{"formula": "ZnZrS3O12", "sg": "R3c", "xc": "r²SCAN", "remark": "has imaginary modes", "ε_inf": 2.66, "index of refraction": 1.63, "birefringence": 0.023, "sub-bandgap reflectance": 0.057, "electronic dipole polarizability [Å³ per formula unit]": 21.2, "frequency of the highest polar LO mode [cm^-1]": 1324}
{"formula": "MgPt(BO3)2", "sg": "R-3", "case": "holes", "xc": "HSE06 with spin–orbit coupling", "thermoelectric power (TEP) at 600 K with doping of 1e+18 per cubic centimetre [μV/K]": 811, "thermoelectric power (TEP) at 600 K with doping of 1e+19 per cubic centimetre [μV/K]": 613, "thermoelectric power (TEP) at 600 K with doping of 1e+20 per cubic centimetre [μV/K]": 415, "thermoelectric power (TEP) at 600 K with doping of 1e+21 per cubic centimetre [μV/K]": 218}